Simulation summary

compound	space group	theory	lowest optical phonon at the zone centre (negative if imaginary) [cm⁻¹]
InGaAlAs3	Cm	GFN1-xTB (tight binding)	20.50